First-principles data

formula, functional, remark, height of the Hf atom above the sheet's outer atomic plane (charge -1) [Å], Bader charge of the Hf atom (charge -1) [e]
Hf adatom on a freestanding 2H-MoTe2 monolayer, HSE, "the same atoms are lower as another defect; such sites, shapes and spins missed their lab check", 1.79, 0.81